Calculations on CsHgAlF6 [P312] with DFT (LDA) (remark: doubtful) yield a hole mass (harmonic mean over directions) of 6.128 m_e. With r²SCAN+SOC, we obtain for Zr5IrGa2 [I4/mmm] a density of states within about 0.2 eV of the Fermi level of 0.654 states/eV per atom. With r²SCAN+rVV10, we obtain for LaYScAlO6 [R3] (-0.5% uniaxial strain along [11-20]) a theoretical band gap of 4.8 eV. Calculations on matlockite-type yttrium oxide chloride with DFT-PBEsol yield a theoretical band gap of 4.9 eV. With DFT-HSE06, we obtain for Au3AgIn3Sb2 [C222_1] (remark: doubtful: it includes the strain energy of another functional's geometry) an energy of formation of -0.1 eV/atom. With BLYP+D3(BJ), we obtain for Li4Sr4Bi3Sb [I4mm] (+0.75% uniaxial strain along [100]) a theoretical smallest direct gap of 0.918 eV. With DFT-PBEsol, we obtain for PtNi2Ge4 [R-3m] an energy of formation of -0.4 eV/atom. With DFT (LDA), we obtain for Ni3Pd2Al [C2/m] (on the lattice of Ni3Cu2Al) a density of states within about 0.2 eV of the Fermi level of 0.880 states/eV per atom.